Calculated properties

According to LDA, SrFe12O19 (space group P6_3/mmc, No. 194) has a formation enthalpy of -1.7 eV atom⁻¹.